Calculated properties

With r²SCAN, we obtain for rhombohedral ordered ZnIn0.75Al0.25PTe in R3m a modulus of rigidity of 30 GPa and a tensile modulus of 78 GPa.
With r²SCAN, we obtain for tetragonal ordered K0.5Na0.5AlTe2 in P4/mcc a modulus of rigidity of 13 GPa and a tensile modulus of 32 GPa.
Calculations on monoclinic SrLu3AlSiO9 in P21/c with r²SCAN yield a modulus of rigidity of 74 GPa and a tensile modulus of 185 GPa.
Calculations on tetragonal ordered BeTe0.8S0.2 in I-4 with r²SCAN yield a modulus of rigidity of 47 GPa and a tensile modulus of 113 GPa.
Calculations on orthorhombic Sr3LaTi4N8 (strontium lanthanum titanium nitride) in Pmm2 with r²SCAN yield a modulus of rigidity of 58 GPa and a tensile modulus of 153 GPa.
Calculations on orthorhombic Mo2IrB3 (molybdenum iridium boride) in Cmcm with r2SCAN+rVV10 yield a modulus of rigidity of 154 GPa and a tensile modulus of 399 GPa.
Calculations on Nb3Ge in P42/n with r²SCAN yield a modulus of rigidity of 69 GPa and a tensile modulus of 184 GPa.
With r2SCAN+rVV10, we obtain for monoclinic DySb3Se6 in P21/m a modulus of rigidity of 15.3 GPa and a tensile modulus of 39.9 GPa.
Calculations on orthorhombic YTiRuO6 (yttrium titanium ruthenium oxide) in Pmn21 with r²SCAN yield a modulus of rigidity of 96 GPa and a tensile modulus of 247 GPa.
Calculations on orthorhombic RhVO4 (rhodium vanadate) in Cmcm with r2SCAN+U yield a modulus of rigidity of 56 GPa and a tensile modulus of 142 GPa.
With r2SCAN+U, we obtain for CuPt2SnO7 in P-1 a modulus of rigidity of 69 GPa and a tensile modulus of 184 GPa.
Calculations on cubic In2GaO4 (indium gallium oxide) in Fd-3m with r2SCAN+rVV10 yield a modulus of rigidity of 50 GPa and a tensile modulus of 136 GPa.
Calculations on rhombohedral Na3Sc3Zr2O6N2 in R-3m with r2SCAN+rVV10 yield a modulus of rigidity of 95 GPa and a tensile modulus of 231 GPa.
Calculations on orthorhombic CsInSb2As2 in C2221 with r2SCAN+rVV10 yield a modulus of rigidity of 13 GPa and a tensile modulus of 32 GPa.
Calculations on hexagonal TiWNi6 intermetallic in P-6m2 with r²SCAN yield a modulus of rigidity of 107 GPa and a tensile modulus of 279 GPa.
With r²SCAN, we obtain for tetragonal MnAg3 intermetallic in I4/mmm a modulus of rigidity of 39 GPa and a tensile modulus of 104 GPa.